First-principles data

## NbS2, 2D form, 2L, θ = 180°, S atop S
vdW-DF-cx results
E_vac − EF: 6.20 eV

## ZrSeTe, 2D form, parallel-stacked bilayer, Se on top of Te
PBE+D3(BJ) results
remark: doubtful
E_vac − EF: 4.91 eV

## HfSeTe, 2D form, two monolayers stacked with a 180° twist, tellurium above hafnium
optB88-vdW results
remark: doubtful
E_vac − EF: 5.08 eV

## NbSSe, 2D form, parallel-stacked bilayer, Se on top of Nb
PBE+D3(BJ) results
remark: doubtful
E_vac − EF: 5.87 eV

## TaS2, 2D form, two monolayers stacked with a 180° twist, sulfur above tantalum
PBE+D3(BJ) results
E_vac − EF: 5.94 eV

## HfSTe, 2D form, parallel-stacked bilayer, Te on top of S
PBE+D3(BJ) results
remark: doubtful
E_vac − EF: 4.77 eV

## NbSe2, 2D form, 2L, θ = 180°, Se atop Se
LDA results
E_vac − EF: 5.83 eV

## TiSeTe, sheet
PBE+D3(BJ) results
remark: doubtful
E_vac − EF: 4.74 eV

## ZnAl2S4, sheet, two layers, parallel, S over a deeper S
LDA results
remark: doubtful
E_vac − EF: 3.44 eV

## C, 2D form, bilayer, parallel stacking, C above a hollow site
rev-vdW-DF2 results
remark: doubtful
E_vac − EF: 4.45 eV

## GeGaSbTe4, sheet, two layers, parallel, Te over Te
rVV10 results
remark: doubtful
E_vac − EF: 5.03 eV